Calculated properties

We ran PW6B95-D3(BJ)//ωB97X-D3(BJ) on the oxidative addition RhCl(CO)(g) + H2(g) → RhH2Cl(CO)(g) (remark: the same calculation in ωB97M-V missed its lab check on activation energies) and found that its Δ‡H at 298 K (triplet PES, referenced to separated reactants) is 119.9 kJ/mol.
We ran RPBE//rev-vdW-DF2 on SiF3CH3 on Si-terminated RhSi(011) (MnP prototype, axes b < a < c) (remark: the same calculation in rev-vdW-DF2 missed its lab check) and found that its adsorption energy E_ads (negative = bound) is 0.13 eV and its E_f (vs. CH4(g), SiH4(g), HF(g), H2(g)) is -3.24 eV.
We ran HSE06 on r2SCAN geometries on an O atom (bonded to 1 In and 3 Zn; 3.10 Å from the defect) at interstitial H (charge -1; as H on metal; nearest metals Zn at 1.6 Å, Zn at 1.8 Å, In at 2.7 Å, In at 2.7 Å and Zn at 3.2 Å) in amorphous InGaZnO4 (remark: such values missed their lab check; a learned potential made the glass; usually not the lowest form at this charge; includes a lasting rearrangement of the glass) and found that its C_Q(¹⁷O) is 1.40 MHz.
We ran HSE on a hydrogen interstitial adjacent to fluorine replacing oxygen in corundum (Al2O3) (lowest-energy structure taken separately for each charge) (remark: not checked against measurements) and found that its minimum eigenvalue of the elastic dipole tensor P(q = -2), electron chemical potential at the VBM (positive for a defect that expands the host) is 3.4 eV, its middle eigenvalue of the elastic dipole tensor, charge state -2, E_F at the valence band maximum (positive for lattice expansion) is 24.6 eV and its P_max(q = -2, E_F = E_VBM), largest eigenvalue of the elastic dipole tensor (positive = expansion) is 45.3 eV.
When diffusion of the As interstitial or interstitialcy along the Σ19 (331)[1-10] symmetric tilt grain boundary in diamond-cubic Si (defect charge 0) is calculated with GGA-PBEsol (remark: not checked against measurements), the ΔE_m ([1-10]) is 0.30 eV.
When the C2H4 adsorbate on the Al/Ni-terminated NiAl(110) facet is calculated with r2SCAN+rVV10//rev-vdW-DF2 (remark: the same calculation in rev-vdW-DF2 missed its lab check), the adsorption energy E_ads (negative = bound) is -0.65 eV and the formation energy with CH4(g) and H2(g) as reference states is 1.96 eV.
We ran HSE on a Si dangling bond (backed by two Si and one O) near the interface of HfSiO4 on Si(001) (0.6 Å into the Si from interface 2, the lower (001) face of Si against HfSiO4) (remark: one site in one model; this method missed its lab check) and found that its isotropic part of the 29Si hyperfine tensor at the atom with the largest spin, charge state 0 is -427.2 MHz.
We ran transition-state theory on r2SCAN+rVV10 (no better than guessing on published processes) on the initial uptake of HfI4 after the inhibitor pyridine (100 Pa; a full layer wherever it stays) on clean Cu(111) vs. amorphous HfO2 with 6.7 OH/nm² (p_precursor = 10 Pa) (remark: this method missed its lab check on sticking probabilities; first steps on ideal surfaces, not a film's selectivity; one patch of a glass that a learned potential made; this approach missed its lab check on selectivity; uptake on Cu(111) is rough; uptake on HfO2 may be too high) and found that its log10 of the ratio of the uptake rate on Cu(111) to that on HfO2 at 350 °C is 0.0.
We ran PBEsol ΔSCF on r2SCAN+rVV10 geometries on a C atom (bonded to 2 H, C and Ru) of intact adsorbed RuCpEt(CO)2 on clean (0001) surface of ruthenium (surface coverage 0.99 nm⁻²) (remark: not checked against measurements; at best metastable, as a reacted form is lower) and found that its core-level C 1s binding-energy shift (relative to C bonded to 2 H, C and Ru in gaseous RuCpEt(CO)2, after adding the adsorbate-free surface's work function) is -0.83 eV.
We ran r2SCAN-D4//ωB97X-D3(BJ) on the unimolecular decomposition of IrClBr3(g) to IrBr3(g) and Cl(g) (remark: not checked against measurements; a ground state's spin is unsure) and found that its bond cleavage energy at 0 K is 2.47 eV.
We ran ωB97M-V//ωB97X-D3(BJ) on gaseous Mo(C6H6)(CO)2⁺ (doublet, cation of: (benzene)dicarbonylmolybdenum) and found that its electronic energy of the quartet relative to the doublet is 0.30 eV.
When a peroxy linkage formed by self-trapped holes (charge state +2) in an amorphous oxide of In and Ga in the atomic ratio 1:2 (within a few Å of a VBM O site, initial bond lengths: O–Ga 1.87 Å, O–In 2.02 and 2.05 Å) is calculated with HISS (remark: a learned potential made the glass; not checked against measurements, and a related check on crystals missed; one site in one model), the trap depth E_c − E_t (+2/0) is 1.95 eV and the trap level E_t − E_v (+2/0) is 1.77 eV.
When hexafluorobutadiene adsorbed on Ge(100)-(2×1), with one H on each dimer atom (coverage 0.78 per nm², reacted: C4HF6 (with H from the surface, on Ge), 1 C-F bond opened and 1 C-F bond formed) is calculated with HSE06-D3//r2SCAN+rVV10 (remark: not checked against measurements; other products may be lower), the ΔE_ads, reactive, from the gas phase (exothermic < 0) is -2.42 eV.
We ran transition-state theory on RPBE//r2SCAN+rVV10 on the etch step (*O)2SiF2 + Cl2(g) → (*O)SiClF2 + *OCl (Cl2 breaking the Si-O back bond; once the site has reacted with 1 HF) on noncrystalline SiO2 surface with 4.1 OH per 100 Å² (1.45 nm² slab cell, reaction at the Si with starting bonds of 1.57 and 1.58 Å to F and 1.61 and 1.61 Å to O, of which the 1.61 Å one is cleaved) (remark: r2SCAN+rVV10 missed its lab check on barriers; a lower path may exist; one patch of a glass that a learned potential made; one site of one small amorphous model; the surface is metastable, as it has a lower form) and found that its base-10 logarithm of the reaction rate in s⁻¹ per unoccupied site, starting from the gaseous reactant at 1 Torr and 25 °C is -44.6, its base-10 logarithm of the reaction rate in s⁻¹ per unoccupied site, starting from the gaseous reactant at 1 Torr and 250 °C is -24.6 and its base-10 logarithm of the reaction rate in s⁻¹ per unoccupied site, starting from the gaseous reactant at 1 Torr and 600 °C is -13.8.
When a hydrogen interstitial adjacent to a boron-on-nitrogen antisite defect in hexagonal BN (at the measured lattice, charge +1, Cs symmetry, local vibrational mode: the 2nd highest of 2, mainly a stretch of B-H) is calculated with HSE, the harmonic mode frequency ω (96-site supercell, Brillouin zone sampled at one point) is 1967 cm-1.
We ran r²SCAN on diffusive transport of cobalt along the Σ3[1-10](111) symmetric tilt GB in niobium (bcc) (remark: this method missed its lab check; the interface's composition is only metastable; a lower structure of the clean boundary exists) and found that its E_m of the substitutional Co–Nb vacancy pair along [1-10] is 1.84 eV, its E_m of the substitutional Co–Nb vacancy pair along [11-2] is 1.88 eV, its barrier to cobalt migration by an interstitial or interstitialcy mechanism along [1-10] is 1.81 eV and its barrier to cobalt migration by an interstitial or interstitialcy mechanism along [11-2] is 1.81 eV.
We ran HSE on Mg on In's site in bixbyite In2O3 (Ia-3) (charge 0, spin 1/2, on the In site with 6 O at a mean 2.19 Å, about C2 symmetry, nucleus: In with 5 O at 2.12 to 2.21 Å, 2.51 Å from the atom with the most spin, mean of 2 alike) (remark: a lower, rearranged state exists; the isotropic part lacks core polarization) and found that its smallest-magnitude principal value of the ¹¹⁵In hyperfine tensor is -137 MHz, its A(¹¹⁵In) principal value (second largest in magnitude) is -143 MHz and its principal ¹¹⁵In hyperfine coupling constant of largest magnitude is -144 MHz.
We ran ωB97X-D3(BJ) on gaseous Fe(CO)(NO)⁻ (singlet, anion of: carbonyl(nitrosyl)iron) and found that its zero point energy (ZPE) is 0.374 eV, its lowest vibrational frequency in the harmonic approximation is 43 cm-1 and its highest harmonic vibrational frequency is 1890 cm-1.
When a hydrogen interstitial in ordered Ge0.25Si0.75 (P-4m2) (ordered alloy) is calculated with r2SCAN with HSE06 band edges (remark: a lower state may be missing; this method missed its lab check), the trap level E_t − E_v (+1/-1) is 0.59 eV and the trap depth E_c − E_t (+1/-1) is 0.33 eV.
We ran r2SCAN+rVV10 on Sn(NMe2)4 adsorbed on Ir(111), with a quarter layer of O in fcc hollows (2×2) (associative (non-dissociative) adsorption at 0.98 nm⁻²) (remark: partly dissociated, with a bond stretched by over 18%) and found that its deformation energy of the surface is 0.63 eV, its E_def(adsorbate) is 2.51 eV, its interaction term of the adsorption energy, with adsorbate and surface in their deformed geometries is -6.69 eV and its E_c^nl contribution to E_ads is -1.51 eV.
We ran harmonic transition-state theory on rev-vdW-DF2 on the loss of one Cl atom from adsorbed SiH2Cl to the Cu(111) surface, leaving SiH2* and Cl* (remark: this method missed its lab check on barriers) and found that its 200 °C forward rate constant, log10(k/s⁻¹) is 9.4, its 300 °C forward rate constant, log10(k/s⁻¹) is 9.9, its 400 °C forward rate constant, log10(k/s⁻¹) is 10.3 and its log10(k_rev/s⁻¹) at 300 °C, per site at unit coverages is 10.3.
When Hf-doped SrTiO3 perovskite (1 Hf replacing Ti per 4 f.u.) (P4 film in (001) orientation, strained -3% along both in-plane directions) is calculated with r2SCAN+rVV10 (remark: not checked against measurements; for one orientation of the dopants), the maximum atomic displacement of O relative to its ideal position is 0.45 angstrom.
We ran ωB97M-V/C-PCM//B3LYP-D4 on peracetic acid oxidation of the Ge-H bond of GeF3-H in water (multistep oxidation in 1 M etchant with 3 extra explicit solvent waters) (remark: this method missed its lab check; probably too high, as this functional overestimates saddles with a long O-O bond; ωB97M-V's barriers for Ge and SiGe are far above those from measured etch rates) and found that its free energy of activation ΔG_act (25 °C, max. rise from reactants or any prior minimum) is 110.4 kJ/mol and its lg(k/s⁻¹) per bond from Eyring theory at 25 °C and c(etchant) = 1 mol/L is -6.5.
We ran GGA-PBEsol on h-BN-like ZnO with 16.7% Mg substitution on the cation sublattice, layers constrained to be planar (epitaxially strained to the (0001) plane of the wurtzite phase at +2% biaxial strain, single Zn40Mg8O48 SQS) (remark: not checked against measurements) and found that its lattice parameter a is 3.301 angstrom and its c-axis lattice constant is 4.668 angstrom.